Computed values

Si3N4 (amorphous, surface NH2: 4.3 nm⁻², surface NH: 4.3 nm⁻²), etch step (*N)3Si(OH) + H2O(g) → (*N)2Si(OH)2 + *NH (H2O breaking the Si-N back bond, with a neighbouring group of the surface as the proton's relay), Si site with initial bond lengths Si-O 1.65 Å and Si-N 1.73, 1.78, 1.79 Å, breaking the 1.73 Å bond, 1.16 nm² cell
functional: r²SCAN+rVV10
remark: one patch of a glass that a learned potential made; one site of one small amorphous model; the surface is metastable, as it has a lower form
ZPE correction to the activation energy from the adsorbed state: -0.06 eV
ZPE correction to the transition-state energy relative to the separated reactants: 0.08 eV
ZPE correction to E_ads (before reaction): 0.14 eV

thermal ALD of Mo on Mo(111) using Mo(N(CH3)2)4 and H2O, doses: 10 Pa for 2 s then 100 Pa for 10 s, with 5 s purges
functional: a mean-field microkinetic model on optB88-vdW//rev-vdW-DF2 (worse than guessing on published processes)
remark: this model missed its lab check; the model has no sink for the precursor's carbon, so any that stays limits growth; no sign that the precursor is stable; saturation is unsure, as dense layers rebuild the surface
high-temperature end of the ALD window for a scan from 50 to 400 °C: 400 °C

wurtzite AlN (P63mc), interstitial Ru, charge +2, no free-carrier scattering, averaged over directions
functional: PBEsol (partly with r²SCAN force constants) + T-matrix and Boltzmann transport
remark: the same calculation in r2SCAN missed its lab check on dopants that give free carriers; the defect's scattering is probably a little low
defect concentration nd that lowers κL by 10% at 300 K: 3.6e+18 per cm³
defect concentration nd that lowers κL by 50% at 300 K: 4.3e+19 per cm³

Ru(0001), with a quarter layer of O in hcp hollows (2×2), band of the C-H stretch of CH3 bonded to N (the highest in wavenumber of 4 such; one mode per cell) at the reacting site after the step Hf(NMe2)4 → Hf(NMe2)3* + NMe2*, 1.0 nm² cell
functional: PBEsol
remark: the product may have lower forms
mean length of the bonds involved in the stretch: 1.103 angstrom

AlH2Cl(ads) → AlH2(ads) + Cl(ads) on Al-terminated NiAl(100)
functional: optB88-vdW//rev-vdW-DF2
remark: this method puts whole depositions too far uphill
reaction energy relative to isolated adsorbed species, without coadsorbate interactions: -0.20 eV

bare WC(0001), ending in W, ordered monolayer of the phosphonic acid C18H39O3P (R-PO(OH)2 → RPO3H* + ½ H2, R = octadecyl)
functional: optB88-vdW on rev-vdW-DF2 geometries
remark: this kind of calculation missed its lab check
energetically most favorable coverage on a per-molecule basis (out of 3.42, 3.9 and 4.55): 4.55 molecules/nm²

tungstenite (tungsten disulphide) (No. 194), C-C pair (CS–CS), 2H polytype, at the measured lattice, charge -2, D3h symmetry, local vibrational mode: the highest of 5, shared by the defect's C and C, 2-fold degenerate
functional: HSE06
ν_harm: 738 cm⁻¹

bare rutile TiO2(110), ordered monolayer of the carboxylic acid C5H10O2 (R-COOH → RCOO* + H*, R = butyl, H* on a surface anion), 3.49 molecules per nm², 2 per cell
functional: rev-vdW-DF2
remark: sensitive to the slab's thickness; protons moved, so the layer isn't quite the equation's product
tail gauche bond count: 0 per cell
mean count of surface attachment bonds: 1.5 per molecule
mean O_ads–Ti_surf bond length: 2.11 angstrom

zinc-blende indium(III) phosphide, P-N pair (PIn–NP), lowest formation energy configuration for each q
functional: DD-r²SCAN
remark: the pair may not be bound
trap level Et − Ev (2+/0): 0.62 eV
shift per unit pressure of the (+2/0) defect level measured from the valence band edge, ET − EV: 3 meV/GPa
pressure coefficient of EC − ε(+2/0): 84 meV/GPa

protolysis of Sn(N(CH3)2)4 by CH3OH in the gas phase, giving Sn(N(CH3)2)3(CH3O) and HN(CH3)2
functional: ωB97X-D3(BJ)
length of the reacting Sn–N bond in the first reactant: 2.01 angstrom
MBO of the reacting Sn–N bond in reactant 1: 0.87
Hirshfeld atomic charge on tin in reactant 1: 0.66 e
length of the reacting H–O bond in the second reactant: 0.96 angstrom
H–O Mayer bond order in the second reactant (reacting bond): 0.98

uncovered (111) face of aluminum, surface Al atom (bonded to 6 Al, and to N of the adsorbate; 0.9 Å above the adsorbate-free surface's top heavy atom) beside intact adsorbed HfCp(NMe2)3, 0.91 nm⁻² coverage
functional: PBEsol ΔSCF on r²SCAN+rVV10 geometries
remark: its lab check passed, but had no case like this
Al 2p3/2 binding energy (referenced to the Fermi level, calibrated to one measured line): 73.11 eV
ΔEB(Al 2p3/2) relative to the substrate line: 0.47 eV

RuCp2 adsorbed on GaN(10-10), with one NH2 on each top Ga and one H on each top N, molecular adsorption, coverage 1.01 nm⁻²
functional: r²SCAN+rVV10
net charge of the adsorbed species by Bader partitioning: -0.01 e
adsorption-induced change in vacuum level, ΔE_vac: -0.15 eV